r2SCAN+rVV10 run on Sn6TeSe3S2 [C2/m] finished: plasma frequency = 1.12 eV, rms Fermi velocity = 5.25 ×10⁵ m/s, resistivity times mean free path = 215 ×10⁻¹⁶ Ω m², lowest plasma frequency = 0.93 eV, highest plasma frequency = 1.23 eV, resistivity times mean free path along best axis = 174 ×10⁻¹⁶ Ω m²
DFT (r2SCAN) run on Co2NbGa [P63/mmc] finished: plasma frequency = 1.65 eV, rms Fermi velocity = 2.35 ×10⁵ m/s, resistivity times mean free path = 47.4 ×10⁻¹⁶ Ω m², lowest plasma frequency = 1.61 eV, highest plasma frequency = 1.74 eV, resistivity times mean free path along best axis = 42.7 ×10⁻¹⁶ Ω m²